{"formula": "monoclinic ZrO2", "case": "complex formed by a N dopant on an O site and a Ti dopant on a Zr site, charge 0, spin 1/2, on the O site with 3 Zr at a mean 2.09 Å, about C1 symmetry, nucleus: Zr with 6 O at 2.05 to 2.25 Å and 1 N at 2.18 Å, 2.18 Å from the atom with the most spin", "xc": "DD-PBE0 on HSE06 geometries", "remark": "hardly checked against measurements for such a metal; this charge is never the stable one; the isotropic part lacks core polarization", "⁹¹Zr dipolar hyperfine term T (A∥ = a_iso + 2T) [MHz]": -1.36}
{"formula": "Hf1 O4 Zr1", "sg": "Pc, no. 7", "case": "complex formed by an Al dopant on a Hf site and a C dopant on an O site, polar orthorhombic phase, Hf and Zr in alternate (001) planes, charge 0, spin 1/2, on the O site with 2 Hf and 1 Zr at a mean 2.11 Å, about C1 symmetry, nucleus: Zr with 7 O at 2.03 to 2.78 Å and 1 C at 2.31 Å, 2.31 Å from the atom with the most spin", "xc": "r2SCAN on HSE06 geometries", "remark": "the isotropic part lacks core polarization; in a test radical the isotropic part was over 25% off the all-electron value", "⁹¹Zr dipolar hyperfine term T (A∥ = a_iso + 2T) [MHz]": -0.66}